Calculated properties

| Crystal | Symmetry | Case | Theory | Remark | Distance from the Cu atom to its nearest neighbour, S (charge 0) [Å] | Displacement of the Cu atom from the lattice site (charge 0) [Å] | Distance from the Cu atom to its nearest neighbour, S (charge -1) [Å] | Displacement of the Cu atom from the lattice site (charge -1) [Å] | Distance from the Cu atom to its nearest neighbour, S (charge -2) [Å] | Displacement of the Cu atom from the lattice site (charge -2) [Å] |
|---|---|---|---|---|---|---|---|---|---|---|
| molybdenite (molybdenum disulfide) | P63/mmc, hexagonal | Cu(Mo) | DD-RSH-CAM | this charge state isn't settled | 2.31 | 0.37 | 2.32 | 0.36 | 2.33 | 0.29 |